When Ta2WSiC4 [P3m1] (+0.8% biaxial strain in the (0001) plane) is calculated with DFT-LDA, the density of states within about 0.2 eV of the Fermi energy is 0.497 states/eV per atom, the ΔE vs. the undeformed cell is 1.574 meV/atom and the direction-averaged in-plane stress σip (positive for tension) is 2.445 GPa.

When TiAgCu4 [F-43m, cubic] is calculated with DFT-LDA, the formation energy per atom is -0.07 eV per atom.

When Cs2ZrBr3Cl3 [P1, triclinic] is calculated with DFT (r2SCAN), the total (electronic + ionic) dielectric constant is 7.5.

We ran DFT (r2SCAN) on Rb2NbSeBr3F2 [Fmm2, orthorhombic] and found that its calculated smallest valence-to-conduction band gap at the same k-point is 2.029 eV.

When L12 ZrPt3 [Pm-3m] (-1.5% biaxial strain in the (001) plane) is calculated with EAM (force field) (remark: without LO-TO splitting), the highest-frequency Γ mode without LO–TO splitting is 181 cm^-1.

We ran DFT (PBEsol) on Co4Pt [Immm] (on the lattice of Co4Ni) (remark: without LO-TO splitting) and found that its highest-frequency Γ mode without LO–TO splitting is 320 cm^-1.

We ran rMS-RPBEl on BaRh2Cd [R-3m, rhombohedral] and found that its density of states within about 0.2 eV of the Fermi energy is 0.655 states/eV per atom.

When AgCu6In [P-6m2] is calculated with DFT (r2SCAN), the formation energy per atom is 0.04 eV per atom.

We ran GAM on Pb2Sn2SeSTe2 [P2/m, monoclinic] and found that its maximum zone-centre vibrational frequency of the computational cell is 145.8 cm^-1.

When TaZr3Ga2 [Fmm2, orthorhombic] is calculated with MACE-MPA-0 (machine-learned potential), the shear modulus (VRH average) is 42.77 GPa, the Hill-averaged Young's modulus is 113.2 GPa, the Voigt-Reuss-Hill Poisson ratio ν_VRH is 0.323, the polycrystalline longitudinal sound velocity is 4.384 km/s, the vt (polycrystal) is 2.241 km/s and the θD from the mean sound velocity is 278.6 K.

We ran PBEsol+DMFT on FeAl [Pm-3m] and found that its maximum PM-phase persistent d-shell moment is 0.579 Bohr magnetons, its largest instantaneous d-shell magnetic moment is 1.726 Bohr magnetons and its quasiparticle mass renormalization is 1.733.

We ran HLE17 on HfNF [R-3m, rhombohedral] and found that its calculated bandgap is 2.83 eV.

When wurtzite MgTe is calculated with B1WC, the calculated bandgap is 3.37 eV. Experiment gives it a band gap of 3.49 eV (β, wurtzite, direct).

We ran DFT (PBEsol) on Au2In [Cmc21] and found that its formation energy per atom is -0.15 eV per atom.

We ran MACE-MPA-0 (machine-learned potential) on Ta8SiGe3 [P422, tetragonal] and found that its lowest zone-centre optic mode frequency (negative when imaginary) is 72.91 cm^-1.

When ZrTiPt2Si2 [P-4m2, tetragonal] (-1.6% biaxial strain in the (100) plane) is calculated with MS1, the volume per atom is 17.5 Å3/atom.

When TiSiCSn [R3m, rhombohedral] is calculated with MS2, the density of states within about 0.2 eV of the Fermi energy is 0.731 states/eV per atom, the Fermi velocity averaged over the Fermi surface is 2.682 10⁵ m/s, the near-EF spin polarization is 42.10 % and the largest single-site spin moment (m_max) is 1.160 Bohr magnetons.

We ran SevenNet-l3i5 (machine-learned potential) on Zr3BN [R-3] and found that its lowest zone-centre optic mode frequency (negative when imaginary) is 114.7 cm^-1.

When AsAt3 [R-3] (at 6 GPa) is calculated with DFT (PBEsol), the calculated smallest valence-to-conduction band gap at the same k-point is 1.180 eV.

We ran HSE06+D3 on I2Br [C2, monoclinic] (+3% uniaxial strain along [010]) (remark: doubtful: it relaxed to a cell whose proportions differ from the given one's by over 8%) and found that its lowest zone-centre optic mode frequency (negative when imaginary) is 19.07 cm^-1.

When Sc3S2 [R-3m, rhombohedral] is calculated with DFT-LDA, the lowest zone-centre optic mode frequency (negative when imaginary) is 137.0 cm^-1.

We ran optB88-vdW on TaAs [Immm] and found that its volume per atom is 18.1 Å3/atom.

When NaTlSe2 [R3m, rhombohedral] is calculated with DFT (r2SCAN) (remark: doubtful), the hole conductivity effective mass (directional harmonic mean) is 0.614 m₀.

When LuCuGe [P63/mmc, hexagonal] (on the lattice of LuCuSi) is calculated with PBEsol+D3(BJ), the density of states within about 0.2 eV of the Fermi energy is 0.376 states/eV per atom.